* N in place of O close to the boundary between an amorphous Al₂O₃ film and the underlying bixbyite-structure In₂O₃(001), 2.5 Å into the bixbyite In2O3 from interface 1: HSE06 (remark: one site in one model; shallow levels aren't counted) stable charge with the Fermi level at the VBM of bixbyite In2O3 3 e, stable charge with the Fermi level at the CBM of bixbyite In2O3 -1 e